DFT results

## α-quartz SiO2 (space group P3221, trigonal), carbon–copper defect pair (C(Si)–Cu(i)), charge +2, spin 1/2, about C1 symmetry, nucleus: O with 2 Si at 1.65 to 1.68 Å and 1 Cu at 2.14 Å, 2.14 Å from the atom with the most spin
HSE06 hybrid DFT results
smallest-magnitude principal value of the ¹⁷O hyperfine tensor: -28.7 MHz
intermediate-magnitude principal value of the ¹⁷O hyperfine tensor: -28.7 MHz
¹⁷O A-tensor eigenvalue of largest magnitude: -64.9 MHz
core contribution to the ¹⁷O Fermi contact term: 9.04 MHz

## m-HfO2, aluminum–nitrogen defect pair (Al(Hf)–N(O)), charge +1, spin 1/2, on the O site with 3 Hf at a mean 2.08 Å, about C1 symmetry, nucleus: O with 1 N at 1.37 Å and 2 Hf at 2.06 to 2.18 Å, 1.37 Å from the atom with the most spin
HSE06 hybrid DFT results
remark: this charge is never the stable one
smallest-magnitude principal value of the ¹⁷O hyperfine tensor: 10.4 MHz
intermediate-magnitude principal value of the ¹⁷O hyperfine tensor: 14.0 MHz
¹⁷O A-tensor eigenvalue of largest magnitude: -79.2 MHz
core contribution to the ¹⁷O Fermi contact term: 23.6 MHz